crystal	space group	system	theory	remark	result
SnGeS2	Cm, monoclinic	-	vdW-DF-cx	doubtful: the reference from which the result counts may be unsound	formation enthalpy -0.54 eV/atom
Sc3N2	P-3m1, trigonal	biaxial ε∥ = +0.5%, (0001) plane	PET-OMat-S (machine-learned potential)	-	lowest q = 0 optical phonon frequency ν_opt (minus sign if imaginary) 141.6 cm⁻¹
GdScO3	Pnma	-3% uniaxial strain along [001], other dimensions held	HSE06	-	theoretical band gap 6.25 eV
Co2RhNi3Mg6	Immm, orthorhombic	biaxial ε∥ = -1%, (001) plane	PBEsol	without LO-TO splitting	highest-frequency Γ mode without LO–TO splitting 353 cm⁻¹